Simulation summary

SnMo5O8 (space group P21/c) by r2SCAN+U shifted to the HSE06 gap → principal index of refraction at λ = 589 nm with vibration direction 7° from c 2.81, refractive index nb at 589 nm 3.00, refractive index at 589 nm nearly normal to the bc plane 3.09
C7H3CdNO4 (space group P21/c) by HSE06 → calculated direct gap Eg^dir 4.53 eV, calculated Eg^SOC 4.47 eV